Simulation summary

Calculations on intermetallic Ni3CuAl4 [No. 47] with r2SCAN yield a DOS near EF (about ±0.4 eV) of 0.328 states/eV per atom.
With optB88-vdW, we obtain for Ge substituting for Al in hcp Al [P63/mmc] (2.08% Ge) a DOS near EF (about ±0.4 eV) of 0.439 states/eV per atom.
With vdW-DF3-opt1, we obtain for scandium hafnium nitride (Sc5Hf3N8) [No. 166] a DOS near EF (about ±0.4 eV) of 0.196 states/eV per atom.
Calculations on La6GeSe5 [C2/m] with HSE12s yield a DOS near EF (about ±0.4 eV) of 0.391 states/eV per atom.
With r2SCAN, we obtain for a neutral tantalum vacancy (site 1 of 3) in intermetallic Ta5NbRu6 [No. 12] (24-atom simulation cell) a DOS near EF (about ±0.4 eV) of 0.684 states/eV per atom.
With PBEsol, we obtain for intermetallic EuCd11 [No. 141] (remark: doubtful) a DOS near EF (about ±0.4 eV) of 0.618 states/eV per atom.
With HSE06, we obtain for intermetallic Nb13Rh3 [No. 38] a DOS near EF (about ±0.4 eV) of 0.631 states/eV per atom.
With PBEsol, we obtain for Sn substituting for As in HfCo4As2 [P42/mnm] (1 in 8) a DOS near EF (about ±0.4 eV) of 1.075 states/eV per atom, a DOS spin polarization near EF of -18.88 %, a net μ_spin per cell of 9.659 Bohr magnetons and a max. atomic spin moment ms of 0.684 Bohr magnetons.
With SCAN+rVV10, we obtain for ordered Mn3Si1.5Ge0.5 [No. 160] a DOS near EF (about ±0.4 eV) of 0.578 states/eV per atom, a DOS spin polarization near EF of -45.16 % and a max. atomic spin moment ms of 2.729 Bohr magnetons.
With HSEsol, we obtain for a neutral Te vacancy (next to 3 Hf) in a sheet of Hf2TiTe6 (27-atom cell) a DOS near EF (about ±0.4 eV) of 0.386 states/eV per atom.
With HSE06+D3(BJ), we obtain for ordered NbSe1.75S0.25 [No. 156] a DOS near EF (about ±0.4 eV) of 0.427 states/eV per atom and a mixing energy relative to NbSe2 and NbS2 in the P-3m1 structure of 1.154 meV per atom.
With HSE06, we obtain for a neutral O vacancy (site 1 of 3) in SrIrZnO5 [C2/c] (32-atom cell) a DOS near EF (about ±0.4 eV) of 0.033 states/eV per atom, a DOS spin polarization near EF of -80.09 %, a net μ_spin per cell of 2 Bohr magnetons and a max. atomic spin moment ms of 1.005 Bohr magnetons.
With LDA, we obtain for Sc2Co2RhSn2 [Cm] a DOS near EF (about ±0.4 eV) of 0.673 states/eV per atom.
With r²SCAN+SOC, we obtain for intermetallic BaAu2Sn [No. 194] a DOS near EF (about ±0.4 eV) of 0.463 states/eV per atom.
With r²SCAN+rVV10, we obtain for cobalt on the palladium site (site 1 of 4) in intermetallic Pd13Al9 [No. 164] (1 out of 26) a DOS near EF (about ±0.4 eV) of 0.292 states/eV per atom, a DOS spin polarization near EF of -1.94 %, a net μ_spin per cell of 2.043 Bohr magnetons and a max. atomic spin moment ms of 2.019 Bohr magnetons.
With PBEsol, we obtain for intermetallic NbIr3 [No. 221] a DOS near EF (about ±0.4 eV) of 0.427 states/eV per atom.